tetragonal VGe2 in I4/mmm by HISS+SOC => lowest optical phonon at the zone centre (negative if imaginary) 166.6 cm⁻¹
monoclinic Cd2HgZnSe4 in Cm by HSE06 => lowest optical phonon at the zone centre (negative if imaginary) 28.97 cm⁻¹
NaICl2 in C2/c, +2% biaxial strain in the (001) plane by MACE-MPA-0 (machine-learned potential) => lowest optical phonon at the zone centre (negative if imaginary) 32.42 cm⁻¹
tetragonal Ti2SiAsTe2 in P-4m2 by HSE06+D3(BJ) => lowest optical phonon at the zone centre (negative if imaginary) 84.95 cm⁻¹
hexagonal RbScO2 in P63/mmc, uniaxially strained by -1% along [1-100] by HSE06 => lowest optical phonon at the zone centre (negative if imaginary) 67.78 cm⁻¹
rhombohedral Cs3K2AuSb2 in R-3m, (0001)-plane biaxial strain: +2.4%, cell clamped out of plane by PBEsol => lowest optical phonon at the zone centre (negative if imaginary) 30.38 cm⁻¹, mean electronic relative permittivity 7.405, long-wavelength refractive index (mean over directions) 2.721
cubic Ba2LuPO6 in Fm-3m, (001) in-plane biaxial strain of +1.6% by HISS+SOC => lowest optical phonon at the zone centre (negative if imaginary) 137.2 cm⁻¹
ZnCdSi2As4 in I-4 by PET-MAD-S 1.6+D3(BJ) (machine-learned potential) => lowest optical phonon at the zone centre (negative if imaginary) 62.97 cm⁻¹, mean lattice thermal conductivity at 300 K 11.91 W/(m K), lattice thermal conductivity across the c axis at 300 K 12.82 W/(m K), lattice thermal conductivity along the c axis at 300 K 10.10 W/(m K), mean lattice thermal conductivity at 300 K with a single isotope of each element 12.29 W/(m K)
rhombohedral HgZn3SeTe3 in R3m by PET-MAD-S 1.6 (machine-learned potential) => lowest optical phonon at the zone centre (negative if imaginary) 23.04 cm⁻¹
tetragonal Ti4NiAg in P4/mmm by HSE06 => lowest optical phonon at the zone centre (negative if imaginary) 96.89 cm⁻¹
triclinic Cs2Mg3Zr2S8 in P-1 by r2SCAN => lowest optical phonon at the zone centre (negative if imaginary) -41.04 cm⁻¹, mean electronic relative permittivity 4.579, long-wavelength refractive index (mean over directions) 2.140
tetragonal SrLa2Te2F4 in I4/mmm by SevenNet-0+D3(BJ) (machine-learned potential) => lowest optical phonon at the zone centre (negative if imaginary) 52.78 cm⁻¹
orthorhombic BeCd2O3 in Imm2 by r2SCAN => lowest optical phonon at the zone centre (negative if imaginary) 66.30 cm⁻¹
tetragonal MoRu2Ag in P4/mmm by MACE-MPA-0 (machine-learned potential) => lowest optical phonon at the zone centre (negative if imaginary) 86.22 cm⁻¹
monoclinic Sn2O3 in P21/c, (001)-plane biaxial strain: -2.25%, cell clamped out of plane by r2SCAN => lowest optical phonon at the zone centre (negative if imaginary) 68.95 cm⁻¹, mean electronic relative permittivity 5.882, long-wavelength refractive index (mean over directions) 2.425
Fe3Al in Fm-3m, -1% biaxial strain in the (001) plane by MEAM (force field) => lowest optical phonon at the zone centre (negative if imaginary) 227.6 cm⁻¹
monoclinic K2AcAlSe4 in P2/m by MACE-MPA-0 (machine-learned potential) => lowest optical phonon at the zone centre (negative if imaginary) -89.92 cm⁻¹
tetragonal Cd8Al in I4/mmm by r2SCAN => lowest optical phonon at the zone centre (negative if imaginary) 44.99 cm⁻¹
trigonal HgGaBr in P3m1 by r2SCAN+rVV10 => lowest optical phonon at the zone centre (negative if imaginary) 60.09 cm⁻¹
H in I4/mmm, at 3 GPa by r2SCAN+D3(BJ) => lowest optical phonon at the zone centre (negative if imaginary) 279.7 cm⁻¹
orthorhombic ordered Sn0.5Ge0.5 in Pmna, uniaxially strained by -1% along [010] by PBEsol => lowest optical phonon at the zone centre (negative if imaginary) 32.77 cm⁻¹
monoclinic Cs2BaCd2Se4 in C2/m, uniaxially strained by +3.6% along [100] by r2SCAN => lowest optical phonon at the zone centre (negative if imaginary) 33.06 cm⁻¹, mean electronic relative permittivity 4.460, long-wavelength refractive index (mean over directions) 2.112
hexagonal Hf2InN in P63/mmc, (11-20)-plane biaxial strain: +3%, cell clamped out of plane by r2SCAN => lowest optical phonon at the zone centre (negative if imaginary) 44.99 cm⁻¹
monoclinic MgGeN2 in Cm by SevenNet-l3i5+D3(BJ) (machine-learned potential) => lowest optical phonon at the zone centre (negative if imaginary) 138.2 cm⁻¹